Simulation summary

## N vacancy with added F near the interface of h-BN on monolayer WSe2, 1.9 Å into the h-BN from interface 1
HSE06+D3(BJ) results
remark: one site in one model; includes a wider rearrangement of the stack; its depth differs with its charge; not checked against measurements
binding energy (positive if bound) relative to interstitial F 3.3 Å into the h-BN (Fermi level at mid-gap of monolayer WSe2): 3.14 eV
binding energy (positive if bound) relative to interstitial F 3.3 Å into the h-BN (Fermi level at the CBM of monolayer WSe2): 3.06 eV